DFT results

HSE06 ΔSCF on r2SCAN+rVV10 geometries gives a surface Hf atom (bonded to 5 O, and to O of the adsorbate; 1.4 Å below the adsorbate-free surface's top heavy atom) beside reacted atomic O (turned into H2NO (with NH2 from the slab, on Hf)) on aminated m-HfO$_{2}$(001) (3.8 μ-NH$_{2}$ nm⁻², 3.8 μ-OH nm⁻²) (θ = 0.95 nm⁻²) (remark: its lab check passed, but had no case like this; the surface is metastable, as it has a lower form; other products may be lower; less sure for a transition metal in a compound) a ΔBE(Hf 4f7/2) vs. the substrate peak of -0.12 eV.
r2SCAN ΔSCF on r2SCAN+rVV10 geometries predicts that a Hf atom (bonded to 4 Cl, and to O of the surface) of intact adsorbed HfCl4 on α-quartz SiO2(10-10) with 7.6 vicinal silanols per nm² (coverage 0.76 per nm²) (remark: not checked against measurements; less sure for a transition metal in a compound) has a Hf 4f7/2 CLS relative to Hf coordinated to 4 Cl in an isolated HfCl$_{4}$ molecule of -0.97 eV, a Hf 4f7/2 XPS shift due to initial-state effects, relative to Hf with 4 bonded Cl neighbors in HfCl$_{4}$ vapor of -0.24 eV and a final-state contribution to the Hf 4f7/2 core-level shift relative to Hf bonded to 4 Cl in gas-phase HfCl$_{4}$ of -0.73 eV.
r2SCAN ΔSCF on r2SCAN+rVV10 geometries gives a Hf atom (bonded to 3 N and 5 C, and to F of the surface) of intact adsorbed HfCp(NMe2)3 on Si(100)-(2×1), with one F on each dimer atom (coverage 0.85 per nm²) (remark: not checked against measurements; partly dissociated, with a bond stretched by over 18%; at best metastable, as a reacted form is lower; less sure for a transition metal in a compound) a Hf 4f7/2 XPS chemical shift relative to hafnium bonded to 3 N and 5 C in gaseous cyclopentadienyl tris(dimethylamino)hafnium of 1.50 eV, an initial-state part of the Hf 4f7/2 shift (relative to Hf bonded to 3 N and 5 C in gaseous HfCp(NMe2)3) of 2.52 eV and a final-state (screening) part of the Hf 4f7/2 shift (relative to Hf bonded to 3 N and 5 C in gaseous HfCp(NMe2)3) of -1.02 eV.
HSE06 ΔSCF on r2SCAN+rVV10 geometries gives a Hf atom (bonded to 4 N, and to O of the surface) of intact adsorbed Hf(NEtMe)4 on amorphous Al$_{2}$O$_{3}$ with 7.2 OH groups/nm² (θ = 0.45 nm⁻²) (remark: not checked against measurements; one small patch, and a learned potential made the glass; the surface is metastable, as it has a lower form; at best metastable, as a reacted form is lower; less sure for a transition metal in a compound) a shift in Hf 4f7/2 binding energy from that of Hf with 4 N nearest neighbours in Hf(NEtMe)4 vapour of 0.78 eV.